First-principles data

* Ge on Si's site near the interface of pseudomorphic Si0.75Ge0.25 on Si(001), 3.4 Å on the Si side of interface 1, site bonded to 4 Si atoms: HISS (remark: one site in one model; shallow levels aren't counted) charge state stable throughout the band gap of Si0.75Ge0.25 0.00 e
* V_O with added F near the a-HfO2/a-SiO2 interface, distance from interface 1 into the amorphous HfO2: 2.7 Å: TASK (remark: one site in one model; the glass itself may hold the carrier; includes a wider rearrangement of the stack; the same calculation in HSE06 missed its lab check) (+1/-1) charge transition level above the a-HfO2 VBM 4.64 eV
* GaSb (F-43m) with 6.25% of the Ga atoms replaced by Mg (1.1×10²¹ cm⁻³), periodically repeated neutral impurity, at the pure host's r2SCAN+rVV10 lattice constants, SOC not included: TASK on r2SCAN geometries (remark: not checked against measurements) impurity scattering potential for holes (rms matrix element times cell volume) at q = 0.73 Å⁻¹ and 0.32 eV from the valence band edge 65 eV Å³
* the reaction HCOOH* + I* → HCOO* + HI* on Mo(321) precovered with 5.4 I per nm², 1.11 nm² cell: r2SCAN+rVV10//rev-vdW-DF2 (remark: not checked against measurements; the layer rearranges into a higher form than its reference, and a lower one may exist) reaction energy E_rxn, non-interacting separate adsorbates 0.60 eV
* lone Mn atom adsorbed on Cu(111) with both in-plane lattice constants expanded by 1.5%: transition-state theory on r2SCAN+rVV10 (remark: not checked against measurements; only a scale, as the barrier is under 3 kT) per-path rate constant for hopping in the lowest-barrier direction at 25 °C 5e+11 s⁻¹, per-path rate constant for hopping in the lowest-barrier direction at 100 °C 6.3e+11 s⁻¹, per-path rate constant for hopping in the lowest-barrier direction at 250 °C 8.2e+11 s⁻¹, per-path rate constant for hopping in the lowest-barrier direction at 400 °C 9.5e+11 s⁻¹
* hydroxylated rutile-SnO2(110) carrying 4.7 terminal OH nm⁻² and 4.7 bridging OH nm⁻², reaction O-H* + SnBr4 → O-SnBr3* + HBr (first ligand exchange), 1.29 nm² simulation cell: transition-state theory on HSE06-D3(BJ)//r2SCAN+rVV10 (remark: r2SCAN+rVV10 missed its lab check on barriers; a lower path may exist; sensitive to the slab's thickness) log10 of the reaction rate per free site in s⁻¹ from the gas at 1 Torr and 100 °C -4.3, log10 of the reaction rate per free site in s⁻¹ from the gas at 1 Torr and 200 °C -3.4, log10 of the reaction rate per free site in s⁻¹ from the gas at 1 Torr and 300 °C -2.7, log10 of the reaction rate per free site in s⁻¹ from the gas at 1 Torr and 400 °C -2.3, log10(k/s⁻¹) from the adsorbed state at 100 °C -2.2, log10(k/s⁻¹) from the adsorbed state at 200 °C 1.0
* amorphous Ga-Zn oxide (Ga:Zn = 5:1), Ga atom (bonded to 4 O at 1.81 to 1.88 Å) (the highest in coupling of 3 such), defect-free, quenched sample 5: LAK on r2SCAN geometries (remark: such values missed their lab check; a learned potential made the glass) C_Q(⁷¹Ga) 22.8 MHz
* the aqueous cleavage of the Si-N bond of Si(NH2)F2-NH2 (a cluster model of silicon nitride) by water (helped by H3PO4), 3 further explicit waters, etchant at 1 mol/L, associative path: ωB97M-V/C-PCM//B3LYP-D4 (remark: this method missed its lab check) G_rel of the 1st intermediate (adduct, T = 25 °C, referenced to separated reactants) -27.7 kJ mol⁻¹
* Ta2Si (I4/mcm), free-standing 0.72 nm thick (100) film, 7 atomic layers, both faces Si-terminated, 300 K, current along [001]: r2SCAN (remark: not checked against measurements) ballistic conductance per width G/W at -0.2 eV relative to the Fermi level 7.26 G₀/nm, ballistic conductance per width G/W at -0.1 eV relative to the Fermi level 8.20 G₀/nm, ballistic conductance per width G/W at +0.1 eV relative to the Fermi level 6.04 G₀/nm, ballistic conductance per width G/W at +0.2 eV relative to the Fermi level 5.08 G₀/nm
* monoclinic ZrO2 (P21/c), C on O's site, on the O site with 3 Zr neighbours at a mean 2.09 Å, net spin 1 μB at charge +3 and 2 μB at charge +2: r2SCAN (remark: it has rearranged away from the named sites; one charge is never the lowest (negative U); the spin is unsure) mass-weighted lattice relaxation ΔQ between the +3 and +2 charge states 5.82 amu^½ Å, peak atomic displacement for the +3/+2 charge-state pair 1.00 Å
* reaction Ir(EtCp)(chd)* + O* → Ir(cyclo[CH2CHCHCHCHCH])(EtCp)* + OH* on Ir(100), chd: 1,3-cyclohexadiene: harmonic transition-state theory on r2SCAN+rVV10//rev-vdW-DF2 (remark: the same calculation in rev-vdW-DF2 missed its lab check on barriers; an adsorbed state has a lower form, perhaps behind a barrier; a lower path, on which other bonds change too, may exist) log₁₀(k1/s⁻¹), forward step, per site with θ = 1 for each adsorbed reactant, T = 200 °C -0.1, log₁₀(k1/s⁻¹), forward step, per site with θ = 1 for each adsorbed reactant, T = 300 °C 2.0, log₁₀(k1/s⁻¹), forward step, per site with θ = 1 for each adsorbed reactant, T = 400 °C 3.6
* a single Mg adatom on bare NiSi(010), in the setting Pnma, whose b is the shortest axis: r2SCAN+rVV10 (remark: this method missed its lab check on metal adatoms; probably depends on the cell's size; the thin slab distorts; the surface is metastable, as it has a lower form) Eb of the adatom relative to the free atom (negative = bound) -2.691 eV
* ligand exchange between [SiO2(OH)2]²⁻ and C7H6O3 in water (yielding [SiO(C7H4O3)(OH)2]²⁻ + H2O), ligand, in any protonation state: salicylate: ωB97M-V/C-PCM//B3LYP-D4 with no outer waters (remark: not checked against measurements, and ωB97M-V/SMD's mean absolute error on binding constants is 9.3 log units) log_10 K (25 °C) 16.5
* the gas-phase oxidative addition CoCl2 + SiH2Cl2 → Co(SiH2Cl)Cl3: ωB97M-V//ωB97X-D3(BJ) (remark: this method missed its lab check on transition metals' reaction enthalpies; a species has a lower, rearranged form; a species is a high-lying sextet, not what would really form) enthalpy of reaction at 298 K 297.3 kJ mol⁻¹, reaction Gibbs free energy (T = 100 °C, p = 1 bar) 341.7 kJ mol⁻¹, reaction Gibbs free energy (T = 200 °C, p = 1 bar) 354.7 kJ mol⁻¹, reaction Gibbs free energy (T = 300 °C, p = 1 bar) 367.6 kJ mol⁻¹, reaction Gibbs free energy (T = 400 °C, p = 1 bar) 380.5 kJ mol⁻¹
* α-gallium nitride, Fe on the Ga site complexed with Zn on the Ga site (Fe_Ga–Zn_Ga), total spin moment of 4 μB in the 0 charge state and 5 μB in the -1 charge state, with a metastable structure in the 0 charge state: HSE06 + one-dimensional multiphonon theory (remark: from an extrapolated curve; near or past the s-wave limit, so it only shows fast capture; such values missed their lab check badly, and real capture can be far faster) direct multiphonon hole capture cross-section at 300 K, charge state -1 4.1e-14 cm², direct multiphonon hole capture cross-section at 150 K, charge state -1 6.9e-14 cm², direct multiphonon hole capture cross-section at 450 K, charge state -1 3.3e-14 cm², direct multiphonon hole capture coefficient at 300 K for the defect in charge state -1 4.1e-07 cm³/s, Ea of the hole-capture cross-section σp(T) around 300 K (initial charge state q = -1) -0.02 eV
* gas-phase reaction VF3 → VF2 + F: a collision-limit estimate on CCSD(T)//PBE0-D3(BJ) (remark: not checked against measurements; the program warned about an electronic state) log10 of an upper bound on the high-pressure rate constant in s⁻¹ at 200 °C -39.3, log10 of an upper bound on the high-pressure rate constant in s⁻¹ at 300 °C -29.7, log10 of an upper bound on the high-pressure rate constant in s⁻¹ at 400 °C -22.9
* SiH2I2* ⟶ SiHI2* + H* on a 5.1 nm⁻² F-precovered, Si-terminated IrSi(011) surface (b < a < c), periodic surface cell of 1.57 square nanometres: harmonic transition-state theory on optB88-vdW//rev-vdW-DF2 (remark: the same calculation in rev-vdW-DF2 missed its lab check on clean surfaces' barriers; any barrier to entering the layer is left out; the saddle is mainly another motion than the bond's breaking) log10(sr) at 300 °C, with sr the reactive sticking coefficient without blocking by the layer 0.0
* a-In-Zn-O (cation ratio In:Zn = 1:2), O atom (bonded to 2 In and 2 Zn; 3.64 Å from the defect) at interstitial H (charge -1; as H on metal; nearest metals Zn at 1.6 Å, Zn at 1.7 Å, In at 2.8 Å, Zn at 2.8 Å and Zn at 3.3 Å): r2SCAN (remark: such values missed their lab check; a learned potential made the glass; usually not the lowest form at this charge) ¹⁷O C_Q -1.74 MHz, quadrupolar asymmetry parameter ηQ 0.28
* galena (lead sulfide) (Fm-3m), Br on the S site (Br_S): HSE06 + a hydrogenic model with r2SCAN's band mass (remark: spin-orbit coupling matters here, and is left out; this method missed its lab check) donor level (0/+1) above Ev 0.80 eV, donor level (0/+1) below Ec 0.00 eV
* a-Ga-Zn-O (cation ratio Ga:Zn = 2:1), Ga atom (neighbours O at 1.80, 1.83 and 1.91 Å; H at 1.68 Å; nearest metal Ga at 2.71 Å; 1.68 Å from the defect) at an O vacancy holding one H (charge +1; as H on metal; the missing O was bonded to 3 Ga; nearest metals Ga at 1.6 Å, Ga at 2.2 Å, Ga at 2.7 Å, Zn at 3.2 Å and Ga at 3.5 Å): HSE06 on r2SCAN geometries (remark: such values missed their lab check; a learned potential made the glass; the sign means little, as η is near 1) C_Q(⁷¹Ga) -18.6 MHz, quadrupolar asymmetry parameter ηQ 0.95
* a free-standing (001) film of 10 cation layers cut from rutile (P42/mnm) TiO2, 2×2 cell, with 3 × (O added as a peroxide) on each face per 84 Å² cell: r2SCAN+rVV10 (remark: not checked against measurements) average bond length of 2-fold coordinated surface O 1.84 Å, mean Bader charge qB of μ_2-O at the surface -1.09 e, mean bond length of peroxide O bound to 1 cation (at the surface) 1.87 Å, mean Bader charge of peroxide O bound to 1 cation (at the surface) -0.52 e, surface peroxide O mean bond length, 2-fold cation coordination 2.03 Å, mean q_Bader of peroxide O (2 cation neighbours, surface) -0.66 e
* gas-phase reaction BH2N(C(CH3)(NCH3))(CH3) → CH3NC(CH3)NCH2 + BH3: PBE0-D3(BJ) (remark: the same calculation in ωB97M-V missed its lab check on main-group barriers; the saddle lies below the separated products) ΔS‡ at 298 K and 1 bar for one step -16 J/(mol K)
* the gas-phase ligand exchange MoH(O)2Cl + AlH3 → MoH2(O)2 + AlH2Cl: transition-state theory with Eckart tunneling on PW6B95-D3(BJ)//ωB97X-D3(BJ) (remark: not checked against measurements; in ωB97M-V at 300 °C it's limited by collisions, so only an upper bound; one step's saddle wasn't found in DFT; overstated, as the saddle lies below the reactants; the pair may be trapped as a complex) log₁₀ of the rate coefficient in cm³ molecule⁻¹ s⁻¹ at 100 °C in the high-pressure limit -9.4, log₁₀ of the rate coefficient in cm³ molecule⁻¹ s⁻¹ at 200 °C in the high-pressure limit -9.3, log₁₀ of the rate coefficient in cm³ molecule⁻¹ s⁻¹ at 300 °C in the high-pressure limit -9.3, log₁₀ of the rate coefficient in cm³ molecule⁻¹ s⁻¹ at 400 °C in the high-pressure limit -9.3
* A-lanthanum oxide, Al on the La site complexed with an O vacancy (Al_La–V_O), charge 0, on the O site with 4 La at 2.37 to 2.45 Å, atom: Al with 3 O at 1.84 to 1.86 Å, part of the defect: r2SCAN ΔSCF (remark: such values missed their lab check, which had only other elements) ΔEB(Al 2p) relative to Al_La (q = 0) -0.91 eV, initial-state Al 2p binding-energy shift with respect to the Al_La defect with charge 0 -0.08 eV, Al 2p XPS shift due to final-state effects (referenced to aluminum substituting for lanthanum in the 0 charge state) -0.83 eV